Calculated properties

According to r2SCAN+rVV10, KCaBiBr6 (space group P-31c) has a me* of 6.50 m0.
According to r²SCAN, RbLiThO3 (space group Cmcm) has an electron density-of-states effective mass of 0.52 m0, an effective density of states in the conduction band at room temperature of 9.4e+18 per cm³, an energy separation to the next conduction band of 0.74 eV, a mh* of 1.5 m0, a mh* (DOS) of 3.9 m0 and a 300 K effective density of valence-band states NV of 1.9e+20 per cm³.
According to r2SCAN shifted to the HSE06 gap+SOC, BaBi6O4(PO4)4 (space group P-1) has a n (λ = 589 nm, E at 30° to b) of 2.07, a refractive index at 589 nm at 46° to the c axis of 2.12 and a refractive index at 589 nm at 49° to the c axis of 2.14.
According to r²SCAN, ScTaAl (space group P4/nmm) has an ε″ (interband, 3 eV) of 12 and an ε″ (interband, 5 eV) of 7.0.
At the r²SCAN level, TiPd14Ag (space group P4/mmm) shows an ε″ (interband, 0.5 eV) of 98, an ε″ (interband, 0.75 eV) of 79, an ε″ (interband, 1 eV) of 59, an ε″ (interband, 1.25 eV) of 47, an ε″ (interband, 1.5 eV) of 36 and an ε″ (interband, 2 eV) of 24.
At the r2SCAN+U level, BiNiTeO6 (space group P-31c) shows an absolute value of the nuclear quadrupole coupling constant of nickel of 0.329 MHz, a highest Ni NQR frequency of 0.164 MHz, a principal component of the electric field gradient at the tellurium site of 2.80 ×10²¹ V/m², an asymmetry parameter of the electric field gradient at Te of 0.00, a principal component of the electric field gradient at the oxygen site of -11.5 ×10²¹ V/m² and an asymmetry parameter of the electric field gradient at O of 0.60.
According to r²SCAN, ordered Sr0.5Ca1.5Pt (space group Pmc2_1) has an elastic stiffness constant C44 of 15.1 GPa, an elastic stiffness constant C55 of 27.3 GPa and an elastic stiffness constant C66 of 21.1 GPa.
According to r²SCAN, Mg6AgIn2 (space group C2/m) has a cell volume per atom of 21.4 A^3/atom.
According to r²SCAN, BaCaZn2Ga2 (space group P-3m1) has a G-modulus of 33.1 GPa, a Young's modulus E of 80.1 GPa, a Poisson ratio of 0.21, a ρ_calc of 5.11 g cm⁻³, a bulk modulus of 45.0 GPa and a universal anisotropy index A^U of 0.45.
According to r²SCAN, Sc2CuZn3 (space group Pmm2) has an average partial charge on scandium by Bader partitioning of 1.54 e, an average partial charge on copper by Bader partitioning of -0.90 e and an average partial charge on zinc by Bader partitioning of -0.73 e.
At the r2SCAN+rVV10 level, Pb3As2Se6 (space group P-3) shows a cell volume per atom of 29.2 A^3/atom.
At the r2SCAN+U level, NiP2O7 (space group P-1) shows a K0 of 47 GPa.
According to r²SCAN, CsAsP2O8 (space group P-3) has an average QTAIM atomic volume of Cs of 37.0 Å^3, an average QTAIM atomic volume of As of 5.5 Å^3, an average QTAIM atomic volume of P of 2.9 Å^3 and an average QTAIM atomic volume of O of 15.0 Å^3.
At the HSE06 level, RbGe2SiP3 (space group Pmc21) shows a theoretical direct gap Eg^dir of 1.94 eV and a theoretical Eg^SOC of 1.53 eV.
According to r2SCAN+rVV10, C16H15N3O6 (space group P1) has a conduction-band effective mass at 4° from the a axis of 4.1 m0 and an electron effective mass m* along a direction tilted 8° from the reciprocal axis b* of 36 m0.
At the r2SCAN+rVV10 level, Ce2AsTe3 (space group P-4m2) shows a principal component of the electric field gradient at the arsenic site of -29.9 ×10²¹ V/m², an asymmetry parameter of the electric field gradient at As of 0.01, an absolute value of the nuclear quadrupole coupling constant of arsenic of 225 MHz and a highest As NQR frequency of 112 MHz.